Compound	System	Functional	Remark	Interfacial Zn–Ir contact density (Zn in the film, Ir in the electrode) [per nm²]	Length of the shortest contact between zinc in the film and iridium in the electrode [Å]	Average Zn(film)–Ir(electrode) bond length [Å]
(0001)-oriented wurtzite ZnO between short-circuited (110)-oriented IrAl electrodes	8 cation planes thick, CsCl-type IrAl strained to fit the film, abrupt single-domain model, at the interface that the polarization points away from	r2SCAN+rVV10	not checked against measurements; the electrode is strained by up to 6.5%; an electrode reconstructed	4.4	3.02	3.02